DFT results

formula	case	theory	remark	¹⁷O quadrupolar coupling constant C_Q [MHz]	electric field gradient asymmetry parameter
amorphous phase of In-Ga-Zn-O with 4:1:1 cation stoichiometry	O atom (bonded to 3 In; 2.80 Å from the defect) at an O vacancy holding two H (charge +2; as one H on metal and a hydroxyl; the missing O was bonded to 4 In; nearest metals In at 2.1 Å, In at 2.2 Å, In at 2.3 Å, In at 2.7 Å and In at 3.6 Å)	r²SCAN	such values missed their lab check; a learned potential made the glass; includes a lasting rearrangement of the glass	5.46	0.45